{"compound": "Ag2 Cu1 Mg1", "space_group": "I4/mmm", "method": "DFT (PBEsol)", "ΔHf [eV atom⁻¹]": -0.1}
{"compound": "powellite (calcium molybdate)", "experimental value": "C44 = 36.74 GPa (tetragonal, single crystal, 298 K), Poisson's ratio = 0.29, longitudinal speed of sound = 5.634 km/s (293 K, Hill average from single-crystal elastic constants), transverse speed of sound = 3.06 km/s (293 K, Hill average from single-crystal elastic constants), Debye temperature = 432.8 K (298 K, from elastic constants, Hill average from single-crystal elastic constants, ultrasonic pulse)", "method": "DFT (PBEsol)", "elastic stiffness c44 [GPa]": 32.87, "polycrystalline Poisson's ratio ν (Hill average)": 0.307, "longitudinal wave speed cL in a polycrystal [km/s]": 5.496, "transverse elastic wave velocity in the polycrystal [km/s]": 2.902, "ΘD (elastic) [K]": 413.1}
{"compound": "B1 Ga2 Ru2 Y1", "space_group": "P4/mmm", "method": "MS2", "mean density of states in a window of roughly ±0.2 eV centred on EF [states/eV per atom]": 0.312}
{"compound": "Co2 Ge2 Zr1", "space_group": "I4/mmm", "method": "HSE03", "elastic stiffness c33 [GPa]": 313.3, "elastic stiffness c44 [GPa]": 101.2, "polycrystalline Poisson's ratio ν (Hill average)": 0.265, "longitudinal wave speed cL in a polycrystal [km/s]": 6.174, "transverse elastic wave velocity in the polycrystal [km/s]": 3.492, "ΘD (elastic) [K]": 477.0}